DFT results

1. TiSnS$_{3}$Se [P3m1], Bi on the S site (BiS) (site 6 of 6), dopant: Bi, 16.7%: rev-vdW-DF2 calculated HOMO-LUMO energy gap ΔE$_{HL}$ 0.000 eV
2. HgZn$_{3}$S$_{2}$Se$_{2}$ [P3m1], neutral interstitial S (S$_{i}$), 48-site supercell: PBEsol calculated HOMO-LUMO energy gap ΔE$_{HL}$ 0.193 eV
3. Sr3MnN3 [Cmcm], Pt substituting for Mn, 1 in 4: rMS-RPBEl calculated HOMO-LUMO energy gap ΔE$_{HL}$ 0.000 eV
4. Pb$_{4}$SnS$_{4}$Se [C2], Al on the Sn site (AlSn), site fraction 1/5: HSE06 calculated HOMO-LUMO energy gap ΔE$_{HL}$ 0.000 eV